{"compound": "tetragonal YNiB₄", "space_group": "I4/mmm", "method": "DFT-r2SCAN", "real part of the dielectric function at 633 nm": 1.1, "imaginary part of the dielectric function at 633 nm": 17}
{"compound": "CePtAl5", "space_group": "P4/mmm", "method": "DFT-r2SCAN", "real part of the dielectric function at 633 nm": -0.80, "imaginary part of the dielectric function at 633 nm": 22}
{"compound": "LaMn3Ti4O12", "space_group": "Im-3", "method": "r²SCAN+U", "real part of the dielectric function at 633 nm": 5.9, "imaginary part of the dielectric function at 633 nm": 1.4}
{"compound": "monoclinic Mg₄NiIn", "space_group": "C2/c", "method": "DFT-r2SCAN", "real part of the dielectric function at 633 nm": -15, "imaginary part of the dielectric function at 633 nm": 22}
{"compound": "Ba4AuBi2As2", "space_group": "C2/m", "method": "r²SCAN+rVV10", "real part of the dielectric function at 633 nm": 12, "imaginary part of the dielectric function at 633 nm": 11}
{"compound": "orthorhombic (O₂)Zn₂F₅", "space_group": "Cmmm", "method": "DFT-r2SCAN", "real part of the dielectric function at 633 nm": 0.30, "imaginary part of the dielectric function at 633 nm": 1.3}
{"compound": "tetragonal CoNi₂Pt", "space_group": "P4/mmm", "method": "DFT-r2SCAN", "real part of the dielectric function at 633 nm": -10, "imaginary part of the dielectric function at 633 nm": 31}
{"compound": "monoclinic La₃BiNTe", "space_group": "P2₁/m", "method": "r²SCAN+rVV10", "real part of the dielectric function at 633 nm": 8.8, "imaginary part of the dielectric function at 633 nm": 5.8}
{"compound": "orthorhombic Sc₂RhIrAl₄", "space_group": "Amm2", "method": "DFT-r2SCAN", "real part of the dielectric function at 633 nm": -3.4, "imaginary part of the dielectric function at 633 nm": 16}
{"compound": "tetragonal SrNb₇O₉", "space_group": "P4/mmm", "method": "DFT-r2SCAN", "real part of the dielectric function at 633 nm": 2.5, "imaginary part of the dielectric function at 633 nm": 15}
{"compound": "trigonal BaPtAsO₆", "space_group": "P312", "method": "DFT-r2SCAN", "real part of the dielectric function at 633 nm": 3.7, "imaginary part of the dielectric function at 633 nm": 2.4}
{"compound": "rhombohedral Co₃Al₄", "space_group": "R-3m", "method": "DFT-r2SCAN", "real part of the dielectric function at 633 nm": 6.9, "imaginary part of the dielectric function at 633 nm": 15}
{"compound": "orthorhombic Mg₂Ir₂Ge", "space_group": "Immm", "method": "DFT-r2SCAN", "real part of the dielectric function at 633 nm": -1.7, "imaginary part of the dielectric function at 633 nm": 12}
{"compound": "orthorhombic Ba₃Zn₂In₃", "space_group": "Cmcm", "method": "DFT-r2SCAN", "real part of the dielectric function at 633 nm": 2.5, "imaginary part of the dielectric function at 633 nm": 18}
{"compound": "orthorhombic LaIrIn₄", "space_group": "Cmcm", "method": "DFT-r2SCAN", "real part of the dielectric function at 633 nm": -4.5, "imaginary part of the dielectric function at 633 nm": 20}
{"compound": "monoclinic Ag₂Au₃Zn₈", "space_group": "C2/m", "method": "DFT-r2SCAN", "real part of the dielectric function at 633 nm": -22, "imaginary part of the dielectric function at 633 nm": 17}
{"compound": "orthorhombic Mg₆IrPd₅", "space_group": "Cmmm", "method": "DFT-r2SCAN", "real part of the dielectric function at 633 nm": -9.3, "imaginary part of the dielectric function at 633 nm": 15}
{"compound": "tetragonal Ca₂Pt₃InSi₄", "space_group": "P-4m2", "method": "DFT-r2SCAN", "real part of the dielectric function at 633 nm": -5.2, "imaginary part of the dielectric function at 633 nm": 11}
{"compound": "trigonal BaLaMg₂In₂", "space_group": "P-3m1", "method": "DFT-r2SCAN", "real part of the dielectric function at 633 nm": 1.2, "imaginary part of the dielectric function at 633 nm": 22}
{"compound": "orthorhombic Hf₆RuRh₅", "space_group": "Cmmm", "method": "DFT-r2SCAN", "real part of the dielectric function at 633 nm": -3.1, "imaginary part of the dielectric function at 633 nm": 8.9}
{"compound": "orthorhombic Ti₄SiN₂", "space_group": "Cmcm", "method": "DFT-r2SCAN", "real part of the dielectric function at 633 nm": -1.8, "imaginary part of the dielectric function at 633 nm": 19}
{"compound": "orthorhombic Hf₆Zn₅Ga", "space_group": "Immm", "method": "DFT-r2SCAN", "real part of the dielectric function at 633 nm": 3.6, "imaginary part of the dielectric function at 633 nm": 29}
{"compound": "tetragonal Ca₂Cu₃ZnAl₄", "space_group": "P-4m2", "method": "DFT-r2SCAN", "real part of the dielectric function at 633 nm": -13, "imaginary part of the dielectric function at 633 nm": 11}
{"compound": "RhIrGaAl", "space_group": "P4mm", "method": "DFT-r2SCAN", "real part of the dielectric function at 633 nm": 4.1, "imaginary part of the dielectric function at 633 nm": 15}
{"compound": "Sr3Pd8Ag", "space_group": "R3m", "method": "DFT-r2SCAN", "real part of the dielectric function at 633 nm": -4.6, "imaginary part of the dielectric function at 633 nm": 16}
{"compound": "Y3MgPd12", "space_group": "P4/mmm", "method": "DFT-r2SCAN", "real part of the dielectric function at 633 nm": 11, "imaginary part of the dielectric function at 633 nm": 15}
{"compound": "rhombohedral BaCuGe₂", "space_group": "R-3m", "method": "DFT-r2SCAN", "real part of the dielectric function at 633 nm": 2.1, "imaginary part of the dielectric function at 633 nm": 17}
{"compound": "triclinic CuNiSe₂", "space_group": "P-1", "method": "DFT-r2SCAN", "real part of the dielectric function at 633 nm": -4.1, "imaginary part of the dielectric function at 633 nm": 11}
{"compound": "hexagonal Ba₂Cu₆As₃", "space_group": "P-62m", "method": "DFT-r2SCAN", "real part of the dielectric function at 633 nm": 7.9, "imaginary part of the dielectric function at 633 nm": 15}
{"compound": "omega-Nb", "space_group": "P6/mmm", "method": "DFT-r2SCAN", "real part of the dielectric function at 633 nm": -10, "imaginary part of the dielectric function at 633 nm": 33}
{"compound": "cubic TiCrIrAl", "space_group": "F-43m", "method": "DFT-r2SCAN", "real part of the dielectric function at 633 nm": 11, "imaginary part of the dielectric function at 633 nm": 29}
{"compound": "tetragonal Ti₂CrCu", "space_group": "P4/mmm", "method": "DFT-r2SCAN", "real part of the dielectric function at 633 nm": 4.9, "imaginary part of the dielectric function at 633 nm": 23}